First-principles data

Al3CrO6 (R3) was studied in r2SCAN+U, where its theoretical least direct gap equals 4.08 eV. Within HSE06, CaAgCrCl6 (P-31c) is found to have a theoretical least direct gap of 3.25 eV. Ac5Ta2O12 (C2/m) was studied in HSE06, where its theoretical least direct gap equals 1.76 eV. Within HSE06, Ba2LuO4 (I4/mmm) is found to have a theoretical least direct gap of 0.34 eV. PuCl2F (R3m) was studied in HSE06, where its theoretical least direct gap equals 3.40 eV. Ti2NiRuSb2 (I-42d) was studied in HSE06, where its theoretical least direct gap equals 0.96 eV, its theoretical band gap with spin-orbit coupling equals 0.75 eV and its theoretical least direct gap with spin-orbit coupling equals 0.94 eV. Tl3Cu2MgF9 (P4/mmm) was studied in HSE06, where its theoretical least direct gap equals 2.12 eV. Within HSE06, C17H11NO (Pc) is found to have a theoretical least direct gap of 2.40 eV and a theoretical band gap with spin-orbit coupling of 2.37 eV. Sm3SbO7 (Cmcm) was studied in r2SCAN (remark: 4f levels left out), where its theoretical least direct gap equals 3.86 eV, its theoretical band gap with spin-orbit coupling equals 3.56 eV and its theoretical least direct gap with spin-orbit coupling equals 3.86 eV. Within HSE06, LaAg2BiO2S2 (P4mm) is found to have a theoretical least direct gap of 1.65 eV, a theoretical band gap with spin-orbit coupling of 1.34 eV and a theoretical least direct gap with spin-orbit coupling of 1.44 eV. LaTiF7 (P21/c) was studied in HSE06, where its theoretical least direct gap equals 6.72 eV and its theoretical band gap with spin-orbit coupling equals 6.71 eV. BiGa2CrO6 (C2/c) was studied in HSE06, where its theoretical least direct gap equals 3.74 eV and its theoretical band gap with spin-orbit coupling equals 3.61 eV.